First-principles data

crystal & symmetry & case & functional & calculated minimum vertical band gap [eV] \\
\hline
CGa4O4 & I-4 & +0.5% [110] uniaxial strain & DFT-LDA & 2.165 \\
spinel Al2CdO4 & Fd-3m & +1.5% shear, axes [110] and [001] & evGW0@r²SCAN & 5.109 \\
Li7O6Ta & R3 & +1.2% [0001] uniaxial strain & QSGW & 8.392 \\
KRb3Cl4F4 & Amm2 & +1.8% shear strain between [001] and [100] & M08-HX & 7.848 \\